Computed values

1. tetragonal sodium aluminum telluride NaAlTe$_{2}$ (I4/mcm): DFT (r2SCAN) density ρ 4.31 g cm⁻³, decomposition energy (negative if stable) 12 meV/atom, energy of cohesion 3.13 eV atom⁻¹
2. trigonal calcium cadmium selenide CaCdSe$_{2}$ (P3m1): r²SCAN+rVV10 G 12 GPa, elastic modulus 34 GPa
3. monoclinic intermetallic Pr$_{5}$Ga$_{3}$ (Cm): DFT (r2SCAN) E$_{form}$ -0.51 eV atom⁻¹
4. trigonal zirconium molybdenum oxide ZrMo$_{3}$O$_{8}$ (P3m1): hybrid DFT (HSE06) calculated E$_{gap}$ 1.80 eV
5. tetragonal MgLiBN$_{2}$ (I$\bar{4}$m2), V$_\text{N}^{0}$: DFT (r2SCAN) (remark: unsure) net magnetic moment of the vacancy supercell relative to the pristine supercell 0.00 Bohr magnetons
6. trigonal Hf$_{6}$K$_{2}$P$_{3}$Te$_{6}$ (P$\bar{3}$1m): r²SCAN+rVV10 G 28 GPa, elastic modulus 72 GPa
7. orthorhombic cesium samarium copper selenide CsSm$_{2}$CuSe$_{4}$ (Cmcm): r²SCAN+rVV10 density ρ 6.02 g cm⁻³, decomposition energy (negative if stable) -17 meV/atom
8. tetragonal ordered Mg$_{0.5}$Zn$_{0.5}$SnAs$_{2}$ (I$\bar{4}$): r²SCAN+rVV10 B$_{0}$ 60 GPa
9. triclinic SnK$_{3}$BS$_{5}$ (P$\bar{1}$): r²SCAN+rVV10 E$_{form}$ -1.03 eV atom⁻¹
10. Sc2AsS (P63/mmc): DFT-PBEsol V/N 18.7 Å³ per atom
11. cubic La$_{2}$Po$_{2}$O$_{7}$ (Fd$\bar{3}$m): r²SCAN+rVV10 density ρ 7.72 g cm⁻³, energy of cohesion 5.40 eV atom⁻¹
12. monoclinic rubidium calcium niobium oxide Rb$_{3}$Ca$_{2}$NbO$_{6}$ (C2/m): r²SCAN+U ΔSCF, scaled to measurement estimated energy of the first Ce³⁺ 4f–5d absorption band 2.10 eV
13. monoclinic scandium tantalum carbide ScTa$_{5}$C$_{6}$ (C2/m): DFT (r2SCAN) magnetic moment 0.00 μB per atom
14. orthorhombic intermetallic CaAl (Pnma): DFT (r2SCAN) density ρ 1.95 g cm⁻³, decomposition energy (negative if stable) 40 meV/atom, energy of cohesion 3.10 eV atom⁻¹, electronic density of states at the Fermi level N(E$_{F}$) 0.59 per eV per atom
15. orthorhombic WCsNSe$_{2}$ (Pbcm): G0W0 with spin-orbit coupling calculated E$_{gap}$ 2.17 eV
16. orthorhombic intermetallic BaY$_{4}$Ga$_{5}$ (Pmma): r²SCAN+rVV10 (remark: the magnetic order is undecided) magnetic moment 0.06 μB per atom